Simulation summary

Crystal; Space group; Case; Theory; Remark; Result
SiC; P63mc; interstitial B at the core of the basal 30° Shockley partial dislocation with Si core atoms, 4H polytype, Burgers vector 1/3⟨1-100⟩, line along ⟨11-20⟩, glide plane (0001), core structure: glide set, with its core atoms paired along the line, one defect per 12.3 Å of line; DFT-r2SCAN; this method missed its lab check in Si; "defect–dislocation binding energy for q = +1, positive for attraction 2.37 eV; defect–dislocation binding energy for q = 0, positive for attraction 2.92 eV; defect–dislocation binding energy for q = -1, positive for attraction 2.66 eV"
Si; Fd-3m; Si-site V impurity at the 90-degree Shockley partial dislocation, Burgers vector 1/6⟨112⟩, line along ⟨110⟩, glide plane (111), core structure: glide set, with the single-period reconstruction, one defect per 15.4 Å of line; dielectric-dependent r²SCAN hybrid on r²SCAN geometries; "the same calculation in r2SCAN missed its lab check; the clean core has a lower form, which was corrected for"; binding energy to the dislocation (positive = attractive) for a mid-gap Fermi level, charge state 0 at the core and -1 in the bulk 1.10 eV